First-principles data

When HfSnO<sub>4</sub> (No. 65) (+3% biaxial strain in the (001) plane, other dimensions held) is calculated with LDA, the static ε<sub>r</sub> is 20.0.
We ran r2SCAN on periclase (MgO) and found that its static ε<sub>r</sub> is 9.7. In the lab, it shows a static permittivity of 9.6 (298 K).
When wurtzite GaP (P63mc) (+1.5% biaxial strain in the (0001) plane, other dimensions held) is calculated with PBE (remark: doubtful), the static ε<sub>r</sub> is 13.0. In the lab, unstrained GaP (zincblende, F-43m) shows a static permittivity of 10.86 (75.7 K, low-frequency capacitance).
We ran PBEsol on cubic diamond (C) and found that its static ε<sub>r</sub> is 5.9. In the lab, C (Fd-3m) shows a static permittivity of 5.7 (diamond, dc).
When MgSn<sub>5</sub>O<sub>6</sub> (No. 8) (at 3 GPa) is calculated with PBE+D3(BJ) (remark: doubtful), the static ε<sub>r</sub> is 19.5.
When PbF<sub>2</sub> (No. 225) (+3% biaxial strain in the (111) plane, other dimensions held) is calculated with PBEsol (remark: doubtful), the static ε<sub>r</sub> is 71.6. In the lab, unstrained PbF2 (cubic, Fm-3m) shows a static permittivity of 29.3.
When zinc-blende GaN (F-43m) is calculated with PBE+D3(BJ)-ATM, the static ε<sub>r</sub> is 10.7. In the lab, it shows a static permittivity of 9.3 (zincblende).
When wurtzite AlSb (No. 186) (+1% biaxial strain in the (11-20) plane) is calculated with PBE (remark: doubtful), the static ε<sub>r</sub> is 13.3. Experimentally, unstrained AlSb (zincblende, F-43m) has a static permittivity of 11.
We ran PBEsol on rock-salt RbCl (No. 225) and found that its static ε<sub>r</sub> is 5.4. As measured, it has a static permittivity of 5 (NaCl type).
When LiCdPO4 (I-4) (-0.8% biaxial strain in the (110) plane) is calculated with PBE, the static ε<sub>r</sub> is 6.4.
When cubic perovskite BaZrO<sub>3</sub> (started as P4mm) is calculated with PBEsol, the static ε<sub>r</sub> is 74.6. Experiment gives it a static permittivity of 43 (perovskite, 298 K).
When sinoite (Si<sub>2</sub>N<sub>2</sub>O) (+1.2% uniaxial strain along [010]) is calculated with PBE, the static ε<sub>r</sub> is 6.3. In the lab, unstrained Si2N2O (orthorhombic, Cmc21) shows a static permittivity of 6.1 (ceramic, sintered with Li2O additive).
We ran PBE on Mg2CdZnS4 (I-42m) (+2.4% biaxial strain in the (001) plane, other dimensions held) and found that its static ε<sub>r</sub> is 8.8.
When GaPSe4 (I-4) (-1.2% biaxial strain in the (001) plane) is calculated with PBE, the static ε<sub>r</sub> is 10.3.
When Ag2SiF6 (Fm-3m) is calculated with PBEsol, the static ε<sub>r</sub> is 10.1.
When ordered K<sub>0.8</sub>Na<sub>0.2</sub>Cl (No. 87) (at 2 GPa) is calculated with PBE, the static ε<sub>r</sub> is 5.9.